First-principles data

Within r²SCAN, Ga$_{2}$PtRhSr (space group P4/nmm) is found to have a unscreened plasma energy of free electrons of 4.42 eV, a least unscreened plasma energy over polarisations of 3.15 eV, a lowest plasmon of 12.60 eV, a plasmonic quality −ε1/ε2 at 633 nm of 0.44, a sunlight absorbed by an opaque piece of 38 % and a daylight through a 10 nm film of 26 %.